First-principles data

rVV10 run on C4Br6 (space group C2/m, monoclinic) (remark: without LO-TO splitting) finished: top optical phonon = 2201 cm⁻¹
DFT-PBEsol run on Ca2NiAu3Ga4 (space group P-4m2) (remark: without LO-TO splitting) finished: top optical phonon = 226 cm⁻¹
MACE-MPA-0 (machine-learned potential) run on FeCo5Cd2 (space group I4/mmm, tetragonal) (remark: without LO-TO splitting) finished: top optical phonon = 247 cm⁻¹
DFT-PBEsol run on Zr8NiRuGa2 (space group P422, tetragonal) (remark: without LO-TO splitting) finished: top optical phonon = 226 cm⁻¹
PET-OMAD-S (machine-learned potential) run on La2Ni2O7 (space group Fd-3m, cubic) (remark: without LO-TO splitting) finished: top optical phonon = 507 cm⁻¹
PET-OMat-S (machine-learned potential) run on Rh7Tl (space group Fm-3m, cubic) (remark: without LO-TO splitting) finished: top optical phonon = 233 cm⁻¹
rev-vdW-DF2 run on W2CrMn (space group Fm-3m, cubic) (remark: without LO-TO splitting) finished: top optical phonon = 290 cm⁻¹
DFT-r2SCAN run on CuIn3P2Te2 (space group P-4m2, tetragonal) (remark: without LO-TO splitting) finished: top optical phonon = 310 cm⁻¹
DFT-PBEsol run on wurtzite MgSe (space group P63mc) (remark: without LO-TO splitting) finished: top optical phonon = 289 cm⁻¹
PET-OMat-S (machine-learned potential) run on Pb3Cu2Zn2P4 (space group P-3m1, trigonal) (remark: without LO-TO splitting) finished: top optical phonon = 267 cm⁻¹
MACE-MPA-0 (machine-learned potential) run on Ti2WHf3 (space group P4/mmm, tetragonal) (remark: without LO-TO splitting) finished: top optical phonon = 163 cm⁻¹
DFT-PBEsol run on Ag7Ni (space group C2/m, monoclinic) (remark: without LO-TO splitting) finished: top optical phonon = 207 cm⁻¹
DFT-PBEsol run on Au4BSi (space group C2/m, monoclinic) (remark: without LO-TO splitting) finished: top optical phonon = 562 cm⁻¹
SevenNet-0 (machine-learned potential) run on ordered Fe3Ga0.5In0.5 (space group P4/mmm, tetragonal) (remark: without LO-TO splitting) finished: top optical phonon = 246 cm⁻¹
MACE-MPA-0 (machine-learned potential) run on LaZnGa2Al4 (space group P4/mmm) (remark: without LO-TO splitting) finished: top optical phonon = 306 cm⁻¹
PET-OMat-S (machine-learned potential) run on LaFeGa5 (space group P4/mmm, tetragonal) (remark: not the ground state; without LO-TO splitting) finished: top optical phonon = 234 cm⁻¹